{"formula": "In2O3 in the amorphous phase", "case": "In atom (bonded to 5 O at 2.08 to 2.22 Å), quenched sample no. 1, free of defects", "xc": "r2SCAN with semicore states", "remark": "such values missed their lab check, which had only other elements; a learned potential made the glass", "¹¹⁵In nuclear quadrupole coupling constant (C_Q) [MHz]": 268}
{"formula": "a-In–Ga–Zn–O with cation ratio In:Ga:Zn = 2:1:1", "case": "In atom (bonded to 7 O; 2.93 Å from the defect) at interstitial H (charge +1; as a hydroxyl; nearest metals Zn at 2.3 Å, In at 2.6 Å, In at 2.7 Å, In at 2.9 Å and In at 2.9 Å)", "xc": "r2SCAN", "remark": "such values missed their lab check, which had only other elements; a learned potential made the glass; the sign means little, as η is near 1", "¹¹⁵In nuclear quadrupole coupling constant (C_Q) [MHz]": 166, "electric field gradient asymmetry parameter": 1}
{"formula": "amorphous In-Ga-Zn oxide (In:Ga:Zn = 4:2:3)", "case": "In atom (bonded to 6 O; 3.86 Å from the defect) at an O vacancy holding one H (charge +1; as H on metal; the missing O was bonded to 1 In, 1 Ga and 1 Zn; nearest metals Ga at 1.9 Å, Zn at 2.3 Å, In at 2.6 Å, Zn at 3.0 Å and In at 3.5 Å)", "xc": "LAK on r2SCAN geometries", "remark": "such values missed their lab check, which had only other elements; a learned potential made the glass; the sign means little, as η is near 1", "¹¹⁵In nuclear quadrupole coupling constant (C_Q) [MHz]": 103}
{"formula": "amorphous InGaZnO4 (cooled at 3 K/ps)", "case": "In atom (bonded to 6 O; 3.98 Å from the defect) at interstitial H (charge +1; as a hydroxyl; nearest metals Zn at 2.3 Å, In at 2.7 Å, In at 2.7 Å, In at 2.8 Å and Zn at 3.0 Å)", "xc": "LAK on r2SCAN geometries", "remark": "such values missed their lab check, which had only other elements; a learned potential made the glass", "¹¹⁵In nuclear quadrupole coupling constant (C_Q) [MHz]": 180}
{"formula": "a-In–Ga–Zn–O with cation ratio In:Ga:Zn = 1:1:2", "case": "In atom (bonded to 5 O at 2.05 to 2.28 Å), quenched sample no. 5, free of defects", "xc": "r2SCAN", "remark": "such values missed their lab check, which had only other elements; a learned potential made the glass", "¹¹⁵In nuclear quadrupole coupling constant (C_Q) [MHz]": 305, "electric field gradient asymmetry parameter": 0.15}
{"formula": "a-In–Ga–Zn–O with cation ratio In:Ga:Zn = 3:1:2", "case": "In atom (bonded to 5 O and 1 H; to 6 O without the defect; 2.34 Å from the defect) at an O vacancy holding one H (charge +1; as H on metal; the missing O was bonded to 4 In; nearest metals In at 2.0 Å, In at 2.3 Å, In at 2.4 Å, In at 2.4 Å and In at 3.4 Å)", "xc": "HSE06 on r2SCAN geometries", "remark": "such values missed their lab check, which had only other elements; a learned potential made the glass; the structure isn't a minimum in HSE06; includes a lasting rearrangement of the glass", "¹¹⁵In nuclear quadrupole coupling constant (C_Q) [MHz]": 160}
{"formula": "amorphous In-Ga oxide (In:Ga = 2:1)", "case": "In atom (bonded to 5 O at 1.99 to 2.23 Å), defect-free, quenched sample 1", "xc": "r2SCAN", "remark": "such values missed their lab check, which had only other elements; a learned potential made the glass; the sign means little, as η is near 1", "¹¹⁵In nuclear quadrupole coupling constant (C_Q) [MHz]": 210, "electric field gradient asymmetry parameter": 0.98}
{"formula": "a-In–Ga–Zn–O with cation ratio In:Ga:Zn = 10:1:1", "case": "In atom (bonded to 5 O; 3.30 Å from the defect) at interstitial H (charge +1; as a hydroxyl; nearest metals In at 2.6 Å, In at 2.7 Å, In at 2.7 Å, Ga at 2.9 Å and In at 3.0 Å)", "xc": "r2SCAN", "remark": "such values missed their lab check, which had only other elements; a learned potential made the glass", "¹¹⁵In nuclear quadrupole coupling constant (C_Q) [MHz]": -102, "electric field gradient asymmetry parameter": 0.86}
{"formula": "amorphous In-Ga-Zn oxide (In:Ga:Zn = 2:1:2)", "case": "In atom (bonded to 6 O; 2.35 Å from the defect) at an O vacancy (charge +2; the missing O was bonded to 2 In and 1 Zn; nearest metals In at 2.3 Å, In at 2.4 Å, Zn at 2.8 Å, In at 2.8 Å and In at 3.1 Å)", "xc": "HSE06 on r2SCAN geometries", "remark": "such values missed their lab check, which had only other elements; a learned potential made the glass; the sign means little, as η is near 1", "¹¹⁵In nuclear quadrupole coupling constant (C_Q) [MHz]": -224}
{"formula": "amorphous In-Zn oxide (In:Zn = 1:1)", "case": "In atom (bonded to 6 O; 3.06 Å from the defect) at interstitial H (charge -1; as H on metal; nearest metals Zn at 1.7 Å, In at 1.8 Å, In at 3.1 Å, Zn at 3.1 Å and In at 3.3 Å)", "xc": "HSE06 on r2SCAN geometries", "remark": "such values missed their lab check, which had only other elements; a learned potential made the glass; usually not the lowest form at this charge; includes a lasting rearrangement of the glass", "¹¹⁵In nuclear quadrupole coupling constant (C_Q) [MHz]": 197}
{"formula": "a-In–Ga–Zn–O with cation ratio In:Ga:Zn = 1:2:1", "case": "In atom (bonded to 5 O; 3.77 Å from the defect) at interstitial H (charge +1; as a hydroxyl; nearest metals Ga at 2.4 Å, Zn at 2.7 Å, In at 2.7 Å, Ga at 2.8 Å and In at 3.0 Å)", "xc": "LAK on r2SCAN geometries", "remark": "such values missed their lab check, which had only other elements; a learned potential made the glass; the sign means little, as η is near 1", "¹¹⁵In nuclear quadrupole coupling constant (C_Q) [MHz]": -181}
{"formula": "amorphous In-Ga-Zn oxide (In:Ga:Zn = 2:1:3)", "case": "In atom (bonded to 6 O; 2.74 Å from the defect) (the higher in coupling of 2 such) at interstitial H (charge -1; as a hydroxyl; nearest metals Zn at 2.4 Å, Ga at 2.5 Å, In at 2.7 Å, In at 2.7 Å and In at 2.7 Å)", "xc": "HSE06 on r2SCAN geometries", "remark": "such values missed their lab check, which had only other elements; a learned potential made the glass; metals trap two of the electrons, and in HSE06 such forms are almost never as stable as charge +1; includes a lasting rearrangement of the glass", "¹¹⁵In nuclear quadrupole coupling constant (C_Q) [MHz]": 124}
{"formula": "a-In–Ga–Zn–O with cation ratio In:Ga:Zn = 5:1:3", "case": "In atom (bonded to 6 O at 2.04 to 2.49 Å), quenched sample no. 2, free of defects", "xc": "LAK on r2SCAN geometries", "remark": "such values missed their lab check, which had only other elements; a learned potential made the glass", "¹¹⁵In nuclear quadrupole coupling constant (C_Q) [MHz]": 278}
{"formula": "a-In–Ga–Zn–O with cation ratio In:Ga:Zn = 4:1:1", "case": "In atom (with a share of the trapped electrons; neighbours O at 2.10, 2.16, 2.23 and 2.34 Å; nearest metal In at 2.74 Å; 4.59 Å from the defect) at interstitial H (charge -1; as a hydroxyl; nearest metals Ga at 2.5 Å, In at 2.6 Å, In at 2.7 Å, Ga at 2.8 Å and In at 3.1 Å)", "xc": "HSE06 on r2SCAN geometries", "remark": "such values missed their lab check, which had only other elements; a learned potential made the glass; metals trap two of the electrons, and in HSE06 such forms are almost never as stable as charge +1; includes a lasting rearrangement of the glass; the sign means little, as η is near 1", "¹¹⁵In nuclear quadrupole coupling constant (C_Q) [MHz]": 279, "electric field gradient asymmetry parameter": 0.99}
{"formula": "a-In–Ga–Zn–O with cation ratio In:Ga:Zn = 3:1:1", "case": "In atom (bonded to 5 O at 2.05 to 2.47 Å), quenched sample no. 1, free of defects", "xc": "r2SCAN", "remark": "such values missed their lab check, which had only other elements; a learned potential made the glass; the sign means little, as η is near 1", "¹¹⁵In nuclear quadrupole coupling constant (C_Q) [MHz]": 201, "electric field gradient asymmetry parameter": 0.91}
{"formula": "a-InGaO (In:Ga = 3:1)", "case": "In atom (bonded to 5 O; to 6 O without the defect; 2.68 Å from the defect) at an O vacancy holding one H (charge +1; as H on metal; the missing O was bonded to 2 In and 2 Ga; nearest metals Ga at 2.0 Å, In at 2.1 Å, Ga at 2.3 Å, In at 2.7 Å and Ga at 3.3 Å)", "xc": "LAK on r2SCAN geometries", "remark": "such values missed their lab check, which had only other elements; a learned potential made the glass", "¹¹⁵In nuclear quadrupole coupling constant (C_Q) [MHz]": 260}
{"formula": "a-In–Ga–Zn–O with cation ratio In:Ga:Zn = 2:2:1", "case": "In atom (bonded to 6 O at 2.11 to 2.54 Å), quenched sample no. 3, free of defects", "xc": "r2SCAN with semicore states", "remark": "such values missed their lab check, which had only other elements; a learned potential made the glass", "¹¹⁵In nuclear quadrupole coupling constant (C_Q) [MHz]": -123}
{"formula": "a-In–Ga–Zn–O with cation ratio In:Ga:Zn = 3:2:1", "case": "In atom (bonded to 4 O; to 5 O without the defect; 2.58 Å from the defect) at an O vacancy holding one H (charge +1; as H on metal; the missing O was bonded to 3 In and 1 Ga; nearest metals In at 1.9 Å, In at 2.2 Å, In at 2.6 Å, Ga at 2.7 Å and In at 3.8 Å)", "xc": "LAK on r2SCAN geometries", "remark": "such values missed their lab check, which had only other elements; a learned potential made the glass", "¹¹⁵In nuclear quadrupole coupling constant (C_Q) [MHz]": 190}
{"formula": "a-InZnO (In:Zn = 2:1)", "case": "In atom (bonded to 5 O; 3.60 Å from the defect) at an O vacancy (charge 0; the missing O was bonded to 3 In; nearest metals In at 1.6 Å, In at 2.0 Å, In at 2.3 Å, In at 3.6 Å and In at 3.6 Å)", "xc": "HSE06 on r2SCAN geometries", "remark": "such values missed their lab check, which had only other elements; a learned potential made the glass; it may ionize in a larger cell; the sign means little, as η is near 1", "¹¹⁵In nuclear quadrupole coupling constant (C_Q) [MHz]": 189}
{"formula": "a-InGaO (In:Ga = 1:5)", "case": "In atom (bonded to 5 O and 1 H; to 6 O without the defect; 2.08 Å from the defect) at an O vacancy holding one H (charge -1; as H on metal; the missing O was bonded to 1 In and 3 Ga; nearest metals Ga at 1.5 Å, Ga at 2.1 Å, Ga at 2.1 Å, In at 2.3 Å and In at 3.5 Å)", "xc": "HSE06 on r2SCAN geometries", "remark": "such values missed their lab check, which had only other elements; a learned potential made the glass; metals trap two of the electrons, and in HSE06 such forms are almost never as stable as charge +1", "¹¹⁵In nuclear quadrupole coupling constant (C_Q) [MHz]": 208}
{"formula": "a-In–Ga–Zn–O with cation ratio In:Ga:Zn = 1:3:6", "case": "In atom (bonded to 5 O; 3.66 Å from the defect) at an O vacancy (charge 0; the missing O was bonded to 1 Ga and 2 Zn; nearest metals Zn at 1.6 Å, Ga at 1.6 Å, Zn at 2.2 Å, Zn at 2.6 Å and Ga at 3.3 Å)", "xc": "r2SCAN", "remark": "such values missed their lab check, which had only other elements; a learned potential made the glass; the sign means little, as η is near 1", "¹¹⁵In nuclear quadrupole coupling constant (C_Q) [MHz]": 154, "electric field gradient asymmetry parameter": 0.99}